Computed values

With DFT (r2SCAN), we obtain for beta-NaFeO2-type cadmium germanium nitride (remark: signs depend on the cell's orientation) a piezoelectric strain coefficient (d15) of -7.1 pC/N, a piezoelectric strain coefficient (d24) of -5.0 pC/N, a piezoelectric strain coefficient (d31) of -1.9 pC/N, a piezoelectric strain coefficient (d32) of -3.1 pC/N and a piezoelectric strain coefficient (d33) of 4.5 pC/N.

With r²SCAN + spin-orbit coupling, we obtain for electrons in PtSeS [P3m1] (remark: The undoped crystal's own electrons and holes change the coefficient by 10 μV/K or more up to 10¹⁸ per cm³ at 300 K, up to 10¹⁹ at 600 K and up to 10²⁰ at 900 K, and the second set's often at heavier doping and lower temperature too. Those values hang on the gap, and on giving electrons and holes the same relaxation time. r2SCAN usually makes a gap too narrow. HSE06 gives these bands a gap of 0.58 eV) a Seebeck coefficient at 300 K (doping 1e+18 per cm³) of -505 μV/K, a Seebeck coefficient at 300 K (doping 1e+19 per cm³) of -330 μV/K, a Seebeck coefficient at 300 K (doping 1e+20 per cm³) of -166 μV/K and a Seebeck coefficient at 300 K (doping 1e+21 per cm³) of -87 μV/K.

Calculations on D022 hafnium trialuminide with DFT (r2SCAN) yield a phonon energy below which half of the resistivity at 77 K lies of 16 meV.

With DFT (r2SCAN), we obtain for NaCrSeS [R3m, rhombohedral] (remark: without LO-TO splitting) a highest zone-center phonon of 321 cm-1.

Calculations on Ca4TiN4 [P-1] (at 300 K) with DFT (r2SCAN) yield a median free path (heat carriers) of 26 nm, a median speed (heat carriers) of 3.8 km/s and a median lifetime (heat carriers) of 6.4 ps.

With DFT (r2SCAN), we obtain for MgCdS₂ [R-3m, rhombohedral] a rms displacement along one axis at 0 K (Mg) of 0.060 Å, a rms displacement along one axis at 0 K (Cd) of 0.042 Å and a rms displacement along one axis at 0 K (S) of 0.053 Å.

With DFT (r2SCAN), we obtain for Ba₆Lu₂W₃O₁₈ [R-3m, rhombohedral] (remark: without LO-TO splitting) a highest zone-center phonon of 849 cm-1.

Calculations on HgCdOSe [Pca2₁, orthorhombic] with HSE06 + spin-orbit coupling yield a undoped carriers of each sign (300 K) of 2.2e+17 per cm³, a undoped carriers of each sign (600 K) of 2.7e+18 per cm³ and a undoped carriers of each sign (900 K) of 8.7e+18 per cm³.